Calculated properties

formula, symmetry, system, functional, density of states N(E) averaged over approximately EF ± 0.4 eV [states/eV per atom]
Zr6NbAu, C2/m, "Ga substituting for Au, 1 in 4", BEEF-vdW, 1.261
Hf4BN3, Pm-3m, -, HSE12s, 0.232